First-principles data

Task: estimate the LAK on r²SCAN geometries result for a Zn atom (neighbours O at 1.90, 1.92 and 2.01 Å; nearest metal In at 2.95 Å; 1.65 Å from the defect) with the most spin in its sphere at an O vacancy with one H 3.5 Å away (charge 0; as H on metal; the missing O was bonded to 1 In, 1 Ga and 2 Zn; the metals nearest to the vacant site are Zn at 1.6 Å, Ga at 2.1 Å, Zn at 2.2 Å, Zn at 2.2 Å and Zn at 3.6 Å) in amorphous InGaZnO4 (remark: not checked against measurements; a learned potential made the glass; the isotropic part lacks core polarization; this form is never the stable one in HSE06).
Answer: isotropic ⁶⁷Zn hyperfine coupling 120 MHz, principal ⁶⁷Zn hyperfine value (smallest in size) 110 MHz, principal ⁶⁷Zn hyperfine value (middle in size) 114 MHz and principal ⁶⁷Zn hyperfine value (largest in size) 136 MHz